Simulation summary

At the ωB97X-D3(BJ) level, the gas-phase formation of Zr(NH₂)₂F₂ and HF from Zr(NH₂)F₃ and NH₃ by protonolysis shows a r(Zr–N) for the bond formed in the first product of 2.03 angstrom, a Mayer's bond order for the new zirconium-nitrogen bond in the first-listed product of 1.00, a Hirshfeld charge q(Zr) in the first product of 0.90 e, a H-F distance (new bond, second product) of 0.93 angstrom and a H–F Mayer bond order in the second product (new bond) of 0.97.